When monoclinic Zr8TeSe2S [Cm] ((1,1) superlattice) is calculated with SevenNet-0 (machine-learned potential), the arithmetic mean of the Voigt and Reuss shear moduli is 29.20 GPa, the E_Hill is 80.58 GPa, the max. Γ phonon freq. (computed cell) is 260.8 cm-1, the Poisson's ratio νH in the Hill approximation is 0.380, the longitudinal sound velocity vl (polycrystalline) is 4.802 km/s and the polycrystalline transverse sound velocity is 2.115 km/s.
When tetragonal VZnAl2 [I-4m2] is calculated with PET-OMAD-S (machine-learned potential), the arithmetic mean of the Voigt and Reuss shear moduli is 81.08 GPa, the E_Hill is 199.3 GPa, the C11 is 199.3 GPa, the C12 is 116.9 GPa, the C13 is 64.58 GPa and the C33 is 215.6 GPa.
When L10 NiFe [P4/mmm] is calculated with PET-OMat-S (machine-learned potential), the arithmetic mean of the Voigt and Reuss shear moduli is 85.11 GPa, the E_Hill is 219.1 GPa, the C11 is 327.0 GPa, the C12 is 28.86 GPa, the C13 is 140.7 GPa and the C33 is 283.5 GPa.
We ran MACE-MPA-0 (machine-learned potential) on orthorhombic Co4Pd [Immm] and found that its arithmetic mean of the Voigt and Reuss shear moduli is 90.81 GPa, its E_Hill is 233.5 GPa, its max. Γ phonon freq. (computed cell) is 228.7 cm-1, its Poisson's ratio νH in the Hill approximation is 0.286, its longitudinal sound velocity vl (polycrystalline) is 5.648 km/s and its polycrystalline transverse sound velocity is 3.094 km/s.
When tetragonal AlGaSnBi2 [P4/nmm] ((1,1) superlattice) is calculated with PET-OMAD-S (machine-learned potential), the arithmetic mean of the Voigt and Reuss shear moduli is 6.25 GPa, the E_Hill is 18.00 GPa, the Poisson's ratio νH in the Hill approximation is 0.440, the longitudinal sound velocity vl (polycrystalline) is 2.679 km/s, the polycrystalline transverse sound velocity is 0.876 km/s and the Debye temperature derived from elastic moduli is 100.4 K.
We ran SevenNet-0 (machine-learned potential) on orthorhombic Zr2CoNiGe2 [Pmc21] ((1,1) superlattice) and found that its arithmetic mean of the Voigt and Reuss shear moduli is 42.73 GPa, its E_Hill is 117.5 GPa, its max. Γ phonon freq. (computed cell) is 240.0 cm-1, its Poisson's ratio νH in the Hill approximation is 0.375, its longitudinal sound velocity vl (polycrystalline) is 5.225 km/s and its polycrystalline transverse sound velocity is 2.339 km/s.
When orthorhombic Ni2BiSb [Amm2] is calculated with PET-OMat-S (machine-learned potential), the arithmetic mean of the Voigt and Reuss shear moduli is 29.54 GPa, the E_Hill is 80.14 GPa, the max. Γ phonon freq. (computed cell) is 198.1 cm-1, the Poisson's ratio νH in the Hill approximation is 0.356, the longitudinal sound velocity vl (polycrystalline) is 3.582 km/s and the polycrystalline transverse sound velocity is 1.693 km/s.
When InGaAs2 [P3m1] (2 + 2 superlattice) is calculated with PBEsol, the arithmetic mean of the Voigt and Reuss shear moduli is 30.42 GPa, the E_Hill is 78.11 GPa, the Poisson's ratio νH in the Hill approximation is 0.284, the hardness (Vickers, empirical estimate) is 4.593 GPa, the longitudinal sound velocity vl (polycrystalline) is 4.301 km/s and the polycrystalline transverse sound velocity is 2.362 km/s.